compound  symmetry  theory  average nearest-neighbor distance at the 2-coordinate Ba site [Å]
BaH4O2BrCl  Cm  PBEsol  2.628